DFT results

Cu₂Zn₃O₅ in R3m, #160 by GGA-PBEsol => energy of formation -1.02 eV per atom
Sc₂ZrCu₃ in P4/mmm, #123 by DFT-LDA => energy of formation -0.21 eV per atom
TiCuAl₂ in P4/mmm, #123 by PET-OMat-S (machine-learned potential) => energy of formation -0.39 eV per atom
ZnCdSn2P3Sb in P1 by DFT-LDA => energy of formation -0.07 eV per atom
GaAu₂Sb in R-3m, #166 by r²SCAN => energy of formation -0.07 eV per atom
Co₄Cu₅ in I4/mmm, #139 by GGA-PBEsol => energy of formation 0.14 eV per atom
Ca₄NAsTe in Cmcm, #63 by r²SCAN+rVV10 => energy of formation -1.49 eV per atom
CsYRuH₆ in F-43m, #216 by GGA-PBEsol => energy of formation -0.23 eV per atom